Within PBE0-D3(BJ) on r2SCAN+rVV10 geometries, the reaction Si-N + HF → Si-F + H-N of one molecule with one Si-N bond in hydrogenated amorphous silicon carbonitride (SiCN:H) with 21% H (modelled as Si46N32C26H28) (at one 1.73 Å bond picked as typical, with the attacked Si bonded to 2 N and 2 C, and the leaving N to 3 Si at angles of 121° and 122° to the bond) (remark: the glass is a bond-switching model; this glass's gap and easiest reactions may be those of defects; the attacked bond doesn't fully break) is found to have a theoretical Γ-point electronic gap of the cell in the reaction's final state of 4.68 eV.
Within HSE06 ΔSCF on r2SCAN geometries, a Ga atom (with a share of the trapped electrons; neighbours O at 1.84, 1.90 and 1.94 Å; nearest metal Ga at 2.55 Å; 4.61 Å from the defect) at an O vacancy holding one H (charge -1; as H on metal; the missing O was bonded to 3 Ga; nearest metals Ga at 2.1 Å, Ga at 2.2 Å, Ga at 2.3 Å, Ga at 3.1 Å and Ga at 3.7 Å) in amorphous In-Ga oxide (In:Ga = 1:5) (remark: not checked against measurements; a learned potential made the glass; metals trap two of the electrons, and in HSE06 such forms are almost never as stable as charge +1; includes a lasting rearrangement of the glass; without the cell's charged background, about 0.2 eV higher per unit of positive charge) is found to have a Ga 2p XPS binding energy shift vs. the mean over Ga atoms in the defect-free film of -0.37 eV.
Within RPBE on r2SCAN geometries, vacancy-mediated migration of Li in molybdenum silicide (MoSi$_2$) (I4/mmm) (substituting for Si, as a complex with a vacant Si site) (remark: the same calculation in r2SCAN missed its lab check; may not be converged with the cell's size) is found to have an E$_a$ for diffusion at constant c$_v$ of 0.95 eV.
gas-phase TeO$_2$F$_2$ fragmenting into TeO$_2$F and atomic fluorine was studied in ωB97M-V//ωB97X-D3(BJ) (remark: not checked against measurements; unsure, as CCSD(T) disagrees), where its BDE at 0 K equals 3.33 eV.
Within HSE06 on r2SCAN geometries, an In atom (bonded to 6 O; 3.64 Å from the defect) at interstitial H (charge -1; as H on metal; nearest metals In at 1.8 Å, Zn at 1.8 Å, In at 3.0 Å, Zn at 3.1 Å and Zn at 3.2 Å) in amorphous In-Ga-Zn-O (In:Ga:Zn = 2:1:2) (remark: such values missed their lab check, which had only other elements; a learned potential made the glass; usually not the lowest form at this charge) is found to have a ¹¹⁵In quadrupole coupling C_Q (eQV_zz/h) of 195 MHz.
the reaction HCOOH* → HCO* + OH* on Ru(0001) precovered with 1.3 (EtCp) per nm² (simulation cell of 1.59 nm² in the surface plane) was studied in harmonic transition-state theory on RPBE//rev-vdW-DF2, where its log₁₀ of the forward rate constant k$_f$ (s⁻¹) at 200 °C equals 7.2, its log₁₀ of the forward rate constant k$_f$ (s⁻¹) at 300 °C equals 8.0 and its log₁₀ of the forward rate constant k$_f$ (s⁻¹) at 400 °C equals 8.6.
The reaction CH3* + H* → CH4(g) (recombinative desorption) at an adatom and the nearest rest atom (Si-CH3 and Ge-H) on otherwise clean Si(111)-2×2 with adatoms (1.54 nm² cell) was studied in rev-vdW-DF2//r2SCAN+rVV10 (remark: not checked against measurements), where its ΔE to the non-interacting products (reaction energy) equals 0.80 eV, its energy change of reaction up to the adsorbed products equals 0.71 eV and its product desorption energy equals 0.09 eV.
Within r2SCAN with semicore states, an O atom (bonded to 1 Ga and 2 Zn at 1.83 to 1.93 Å) in InGaZnO$_4$ quenched into the amorphous state at 3 K ps⁻¹ (sample 1, generated by quenching, no defect introduced) (remark: such values missed their lab check; a learned potential made the glass) is found to have a ¹⁷O C_Q of 3.31 MHz.